Simulation summary

α-PbO2-type magnesium hydride by DFT (LDA) => average electron effective mass 0.51 m_0
Ge6SSe2Te3 (No. 12) by DFT (LDA) (remark: doubtful: the gap is so narrow that the bands may be inverted) => average electron effective mass 0.09 m_0
C46H26Br6N8O12 (No. 2), under 3 GPa pressure by rVV10 (remark: doubtful) => average electron effective mass 4.11 m_0
AuInGeSe2S2 (No. 5) by DFT (LDA) => average electron effective mass 0.11 m_0
NiCo2HfO6 (R3), +2.4% biaxial strain in the (0001) plane, other dimensions held by DFT-HSE06 => average electron effective mass 1.44 m_0
ordered Hf0.25Zr0.75Se3 (No. 8) by DFT-r2SCAN => average electron effective mass 0.46 m_0
C6H18SSi2 (No. 15), under 2 GPa pressure by r2SCAN+rVV10 => average electron effective mass 0.55 m_0
AuScO2 (No. 166) by DFT-HSE06 => average electron effective mass 0.37 m_0
Sr3PbHf2O9 (No. 164) by DFT-r2SCAN => average electron effective mass 0.55 m_0
arsenic(III) sulfide (As2S3) (No. 62) by rev-vdW-DF2 => average electron effective mass 0.36 m_0
Na2ScBiSe2S2 (No. 10), +0.5% equibiaxial strain in (001) by DFT-PBEsol (remark: doubtful) => average electron effective mass 0.73 m_0
ordered AlP0.25As0.25Sb0.5 (No. 8), under uniaxial strain of +3% in the [001] direction, other dimensions fixed by DFT-PBEsol (remark: doubtful) => average electron effective mass 0.34 m_0
C12H4Cl4S4 (No. 14), under 1 GPa pressure by HSE06+D3(BJ) (remark: doubtful) => average electron effective mass 9.15 m_0
Cu2ZnHfS4 (Pmn21) by DFT-PBEsol (remark: doubtful) => average electron effective mass 1.09 m_0
Zr4N2O5 (No. 108) by HISS => average electron effective mass 0.77 m_0
zinc-blende aluminum nitride, under 12 GPa pressure by DFT-r2SCAN => average electron effective mass 0.37 m_0